When a-InGaZnO4 with interstitial O (charge -1, with O bonded to Ga at 1.84 Å, Zn at 1.95 Å, Zn at 1.95 Å) is calculated with r²SCAN (remark: a learned potential made the glass), the net charge on that O (Bader partitioning) is -1.21 e.